DFT (PBEsol) gives Ni₉Fe₂Sn (Immm, No. 71) a ΔH_mix relative to Ni₃Sn (I4/mmm) and Ni₃Fe (I4/mmm) of 24.76 meV atom⁻¹, a Poisson's ratio νH in the Hill approximation of 0.315, a polycrystalline longitudinal sound velocity of 5.891 km/s, a vt (polycrystal) of 3.063 km/s and a Debye temperature from elastic constants of 456.1 K.